| formula | space group | system | theory | remark | Seebeck coefficient at 600 K and a carrier concentration of 1e+18 cm⁻³ [μV/K] | Seebeck coefficient at 600 K and a carrier concentration of 1e+19 cm⁻³ [μV/K] | Seebeck coefficient at 600 K and a carrier concentration of 1e+20 cm⁻³ [μV/K] | Seebeck coefficient at 600 K and a carrier concentration of 1e+21 cm⁻³ [μV/K] |
|---|---|---|---|---|---|---|---|---|
| CdP2 | Pna21 | holes | HSE06 with spin–orbit coupling | - | 658 | 461 | 276 | 142 |
| tetragonal CaCuN | P4₂/mmc, tetragonal | electron carriers | r2SCAN with spin–orbit coupling | The undoped crystal's own electrons and holes change the coefficient by 10 μV/K or more up to 10¹⁹ per cm³ at 600 K and up to 10²⁰ at 900 K, and the second set's often at heavier doping and lower temperature too. Those values hang on the gap, and on giving electrons and holes the same relaxation time. r2SCAN usually makes a gap too narrow. HSE06 gives these bands a gap of 1.36 eV | -331 | -381 | -214 | -56 |